Computed values

formula & case & functional & mean lattice strain Δa/a on cell relaxation [%] & dopant-induced linear strain normalized to dopant density [Å³] \\
\hline
Ge (Fd-3m) with Sn on 1.56% of the Ge sites (6.8×10²⁰ cm⁻³) & periodic array of neutral dopants, at the undoped r2SCAN lattice & DFT-r2SCAN & 0.251 & 3.68 \\